Computed values

transition-state theory on HSE06-D3(BJ)//r2SCAN+rVV10 predicts that the etch step (*O)3Si(NH2) + HF(g) + H2O(g) → (*O)3SiF + H2O(g) + NH3(g) (HF replacing NH2, with H2O as the proton's relay) on α-cristobalite SiO2(101) with 4.9 NH2 per nm² (1.63 nm² cell) (remark: r2SCAN+rVV10 missed its lab check on barriers; the surface is metastable, as it has a lower form) has a log10 k (k in s⁻¹, reaction from the adsorbed state, 25 °C) of -2.4, a log10 k (k in s⁻¹, reaction from the adsorbed state, 250 °C) of 3.7 and a log10 k (k in s⁻¹, reaction from the adsorbed state, 600 °C) of 6.9.

r2SCAN + one-dimensional multiphonon theory with HSE06 coupling gives the vacancy-H pair (V_{O}–H_{i}) in monoclinic HfO2 (space group P2_1/c) (at the O site with 3 Hf neighbors (average distance 2.08 Å), spin moment 1 μB in the 0 charge state and 0 μB in the -1 charge state, with the -1 charge state in a metastable structure) (remark: one charge is never the lowest (negative U); one vibration describes it poorly; from an extrapolated curve; other routes probably dominate; such values missed their lab check badly, and real capture can be far faster) a direct multiphonon electron capture cross-section at 300 K, charge state 0 of 9.3e-20 cm².